compound & symmetry & system & method & remark & result & experiment \\
\hline
In2GaP2Bi & P3m1 & Se substituting for P (next to 1 Ga and 3 In), under -1% of biaxial strain in the (0001) plane (on the ordered crystal's own axes), 25% Se & DFT-PBEsol & - & electronic density of states near the Fermi level (within about 0.4 eV) 0.257 states/eV per atom & - \\
rhombohedral Si$_3$C & R3m & Al substitutional on Si (Al$_\text{Si}$) (next to 3 C), on 1 of 21 sublattice sites & rev-vdW-DF2 & - & electronic density of states near the Fermi level (within about 0.4 eV) 0.145 states/eV per atom & - \\
monoclinic Si$_5$C$_4$Ge & Cm & N substitutional on C (N$_\text{C}$) (site 3 of 4), on 1 of 12 sublattice sites & DFT-PBEsol & - & electronic density of states near the Fermi level (within about 0.4 eV) 0.136 states/eV per atom & - \\
monoclinic Ti$_3$PdSi$_4$ & Pm & Bi substitutional on Si (Bi$_\text{Si}$) (site 4 of 4), 6.25% Bi doping & optB88-vdW & - & electronic density of states near the Fermi level (within about 0.4 eV) 0.551 states/eV per atom & - \\
cubic IrPd$_3$ & Pm$\bar{3}$m & - & DFT-PBE & - & electronic density of states near the Fermi level (within about 0.4 eV) 1.510 states/eV per atom; G$_H$ 84.40 GPa; Young's modulus E in the Hill approximation 223.4 GPa; highest Γ-point phonon frequency of the simulation cell 217.2 cm-1; mixing energy relative to Pd and Ir in the Fm$\bar{3}$m structure 136.7 meV atom⁻¹; Hill-averaged Poisson ratio 0.324 & - \\
monoclinic HfTiSi$_2$ & P2$_1$/m & Zr substitutional on Hf (Zr$_\text{Hf}$), ε$_{biaxial}$ = +3%, strain plane (100) in the ordered-cell basis, Zr doping level 25% & DFT-r2SCAN & - & electronic density of states near the Fermi level (within about 0.4 eV) 0.369 states/eV per atom & - \\
monoclinic Ti$_2$SiGe & C2/m & neutral Si-on-Ti antisite (Si$_\text{Ti}$), cell size N$_{atoms}$ = 28 & DFT-PBEsol & - & electronic density of states near the Fermi level (within about 0.4 eV) 0.598 states/eV per atom & - \\
tetragonal MgSc$_2$Ga$_2$ & P4/mbm & - & PW91 & - & electronic density of states near the Fermi level (within about 0.4 eV) 0.710 states/eV per atom & - \\
hexagonal MoTaS$_4$ & P$\bar{6}$m2 & neutral S vacancy (V$_\text{S}$) (next to 3 Ta), cell size N$_{atoms}$ = 24 & DFT (LDA) & - & electronic density of states near the Fermi level (within about 0.4 eV) 0.242 states/eV per atom & - \\
orthorhombic Ru$_6$Ga$_5$Al & Pmmm & neutral Ru vacancy (V$_\text{Ru}$) (next to 8 Ga), cell size N$_{atoms}$ = 24 & DFT-PBE & - & electronic density of states near the Fermi level (within about 0.4 eV) 0.749 states/eV per atom & - \\
PtPdTe2Se2 & P3m1 & neutral Pd interstitial, 36-atom cell & DFT-PBEsol & - & electronic density of states near the Fermi level (within about 0.4 eV) 0.401 states/eV per atom & - \\
orthorhombic P & Cmce & - & DFT (LDA) & - & electronic density of states near the Fermi level (within about 0.4 eV) 0.091 states/eV per atom & - \\
Ti2ZrRuO8 & Immm & - & DFT-PBE & - & electronic density of states near the Fermi level (within about 0.4 eV) 0.284 states/eV per atom; degree of spin polarisation around E$_F$ -70.46 %; highest spin moment of any atom 1.055 Bohr magnetons; excess enthalpy over a mechanical mixture of Cmmm TiRuO$_4$ and Cmmm TiZrO$_4$ 13.14 meV atom⁻¹ & - \\
rhombohedral HfTaC$_2$ & R$\bar{3}$m & Cl substitutional on C (Cl$_\text{C}$), on 1 of 14 sublattice sites & r2SCAN+D3(BJ)-ATM & - & electronic density of states near the Fermi level (within about 0.4 eV) 0.226 states/eV per atom & - \\
hcp Ru & P6$_3$/mmc & Co on a lattice site (Co$_\text{Ru}$), 4.17% Co doping & DFT-PBE & doubtful: the k-mesh, or the interpolation on it, may be too coarse & electronic density of states near the Fermi level (within about 0.4 eV) 0.876 states/eV per atom & - \\
Ni4AgCuSn2 & R-3m & - & DFT-PBE & - & electronic density of states near the Fermi level (within about 0.4 eV) 0.576 states/eV per atom & - \\
tetragonal AgCu & P4/nmm & Cd substitutional on Cu (Cd$_\text{Cu}$), 6.25% Cd doping & DFT-PBEsol & doubtful: the k-mesh, or the interpolation on it, may be too coarse & electronic density of states near the Fermi level (within about 0.4 eV) 0.285 states/eV per atom & - \\
trigonal TaSiC$_2$ & P3m1 & - & optB88-vdW & - & electronic density of states near the Fermi level (within about 0.4 eV) 0.411 states/eV per atom & - \\
monoclinic BaBiO$_3$ & C2/m & N substitutional on O (N$_\text{O}$) (3-fold site), 4.17% N doping & PBE+D3 & - & electronic density of states near the Fermi level (within about 0.4 eV) 0.112 states/eV per atom & - \\
tetragonal WReO$_6$ & P4/mmm & Cl substitutional on O (Cl$_\text{O}$) (next to 2 Re), on 1 of 24 sublattice sites & DFT-PBE & - & electronic density of states near the Fermi level (within about 0.4 eV) 0.221 states/eV per atom & - \\
trigonal NbMoCr$_2$Al$_2$C$_2$ & P3m1 & - & DFT-PBEsol & doubtful: the average over energy may be far from the value at the Fermi level itself, and can even change the other way & electronic density of states near the Fermi level (within about 0.4 eV) 0.653 states/eV per atom & - \\
tetragonal LaSc & P4/mmm & - & DFT-r2SCAN & - & electronic density of states near the Fermi level (within about 0.4 eV) 1.227 states/eV per atom & - \\
MnSb & P63/mmc & - & DFT-PBEsol & - & electronic density of states near the Fermi level (within about 0.4 eV) 0.879 states/eV per atom; degree of spin polarisation around E$_F$ -34.75 %; highest spin moment of any atom 2.901 Bohr magnetons & ordered moment 3.3 μB (powder, for Mn, 293 K, form factor extrapolated to H = 0, neutron diffraction) \\
orthorhombic Ag$_5$NiSn$_2$ & Pmm2 & Ge substitutional on Sn (Ge$_\text{Sn}$) (site 2 of 2), 12.5% Ge doping & PW91 & - & electronic density of states near the Fermi level (within about 0.4 eV) 0.381 states/eV per atom & - \\
monoclinic WMo$_3$SeTe$_7$ & Pm & - & PBE+D3(BJ) & - & electronic density of states near the Fermi level (within about 0.4 eV) 0.346 states/eV per atom & - \\
hexagonal NbMoS$_2$Se$_2$ & P$\bar{6}$m2 & - & r2SCAN+D3(BJ) & - & electronic density of states near the Fermi level (within about 0.4 eV) 0.467 states/eV per atom & - \\
trigonal MgLaGa & P31m & - & DFT-r2SCAN & - & electronic density of states near the Fermi level (within about 0.4 eV) 0.418 states/eV per atom & - \\
orthorhombic VTi$_3$Si$_4$ & Pmmm & neutral vanadium-on-Si antisite (site 1 of 2), cell size N$_{atoms}$ = 32 & DFT-r2SCAN & - & electronic density of states near the Fermi level (within about 0.4 eV) 0.624 states/eV per atom & - \\
Pt2SSe2Te & P3m1 & Cl substituting for Te, 25% Cl & r2SCAN+D3(BJ) & - & electronic density of states near the Fermi level (within about 0.4 eV) 0.257 states/eV per atom & - \\
monoclinic WTeSe & Pm & - & DFT-PBE & - & electronic density of states near the Fermi level (within about 0.4 eV) 0.263 states/eV per atom & - \\
rhombohedral MgSnAs$_2$ & R3m & neutral Mg vacancy (V$_\text{Mg}$), cell size N$_{atoms}$ = 28 & DFT-PBE & - & electronic density of states near the Fermi level (within about 0.4 eV) 0.287 states/eV per atom & - \\
RuB2 & Pmmn & Co substituting for Ru, 1 in 16 & optB88-vdW & - & electronic density of states near the Fermi level (within about 0.4 eV) 0.269 states/eV per atom & - \\